Calculated properties

1. WTeS/MoSSe bilayer: r2SCAN+rVV10 with HSE06 band edges CBO (WTeS relative to MoSSe) -0.712 eV
2. PtSe2 on MoSi2N4: r2SCAN+rVV10 with HSE06 band edges CBO (PtSe2 relative to MoSi2N4) -0.497 eV